Calculations on Mg at the Al position complexed with Mg at the Al position in theta-Al2O3 [C2/m] (charge +1, spin 3/2, on the Al site with 4 O at a mean 1.77 Å and the Al site with 6 O at a mean 1.93 Å, about C1 symmetry, nucleus: O with 1 Al at 1.88 Å and 2 Mg at 1.91 to 2.06 Å, with the most spin) with DD-PBE0 on HSE06 geometries yield an isotropic ¹⁷O hyperfine constant A_iso of -17.2 MHz, an electron–nuclear dipolar coupling constant T for ¹⁷O (A∥ = A_iso + 2T) of -43.7 MHz, a quadrupolar coupling constant χ of oxygen-17 of -15.9 MHz and a ∫(ρ↑ − ρ↓) dV over the atom's Voronoi cell of 0.888 electrons.
Calculations on Ca at the Hf position complexed with N at the O position in monoclinic HfO2 (charge -2, spin 1/2, on the O site with 4 Hf at a mean 2.20 Å, about C1 symmetry, nucleus: O with 3 Hf at 2.11 to 2.16 Å and 1 Ca at 2.28 Å, 2.76 Å from the atom with the most spin) with r2SCAN on HSE06 geometries (remark: in a test radical the isotropic part was over 25% off the all-electron value) yield an isotropic ¹⁷O hyperfine constant A_iso of -10.1 MHz and an electron–nuclear dipolar coupling constant T for ¹⁷O (A∥ = A_iso + 2T) of -4.20 MHz.
Calculations on Ti at the Hf position complexed with Y at the Hf position in ordered Hf0.5Zr0.5O2 [Pc] (polar orthorhombic phase, Hf and Zr in alternate (001) planes, charge 0, spin 1/2, about C1 symmetry, nucleus: O with 1 Hf at 2.13 Å, 1 Ti at 2.14 Å, 1 O at 2.26 Å and 1 Zr at 2.27 Å, with the most spin) with DD-PBE0 on HSE06 geometries (remark: a lower, rearranged state exists) yield an isotropic ¹⁷O hyperfine constant A_iso of -55.7 MHz, an electron–nuclear dipolar coupling constant T for ¹⁷O (A∥ = A_iso + 2T) of -93.4 MHz, a quadrupolar coupling constant χ of oxygen-17 of -9.08 MHz and a ∫(ρ↑ − ρ↓) dV over the atom's Voronoi cell of 0.596 electrons.
Calculations on Ca at the Zr position complexed with N at the O position in monoclinic ZrO2 (charge +2, spin 1/2, on the O site with 3 Zr at a mean 2.09 Å, about C1 symmetry, nucleus: O with 1 N at 1.37 Å and 3 Zr at 2.27 to 2.39 Å, 1.37 Å from the atom with the most spin) with DD-PBE0 on HSE06 geometries yield an isotropic ¹⁷O hyperfine constant A_iso of -12.1 MHz, an electron–nuclear dipolar coupling constant T for ¹⁷O (A∥ = A_iso + 2T) of -21.3 MHz, a quadrupolar coupling constant χ of oxygen-17 of -12.1 MHz and a ∫(ρ↑ − ρ↓) dV over the atom's Voronoi cell of 0.111 electrons.